Computed values

Task: estimate the r2SCAN+rVV10 result for the (0001) surface of RbIrS2 (R-3m).
Answer: surface energy γ 0.7 J/m^2

Q: What does r2SCAN, quasi-harmonic to first order give for half-Heusler TiFeSb?
A: The r²SCAN orientation-averaged coefficient of linear thermal expansion at 300 K is 10.05 ppm/K, the linear thermal expansivity α averaged from 300 K to 1000 K using the r2SCAN meta-GGA is 10.6 ppm/K, the thermodynamic Gruneisen parameter γ<sub>th</sub> at T = 300 K from the r2SCAN meta-GGA is 1.37 and the isochoric temperature derivative of pressure at 300 K from r2SCAN is 2.98 MPa/K.

Q: What does phonons at Γ and the response to a field (r2SCAN) give for As1 Cd1 La1 O1 (No. 129)?
A: The AMSET input static dielectric constant ε<sub>0</sub> is 27.1 and the effective POP energy is 32 meV.

Q: What does r2SCAN+rVV10 give for the (111) surface of Na2HgPb (Cmcm)?
A: The surface energy γ is 0.5 J/m^2.

Q: What does r²SCAN give for C1 Sc5 (No. 166)?
A: The cell volume per atom is 22 Å^3/atom.

Task: estimate the r2SCAN+rVV10 result for a (310)-oriented Al2 Se2 Te1 surface (No. 109).
Answer: surface energy γ 0.6 J/m^2

Task: estimate the r²SCAN result for C3 Nb2 Sc1 (No. 164).
Answer: calculated band gap 0.0 eV

Q: What does r²SCAN give for barium magnesium tantalate (No. 164)?
A: The static k value is 28.
Experimentally, it has a static permittivity of 25 (ceramic, at 10.5 GHz).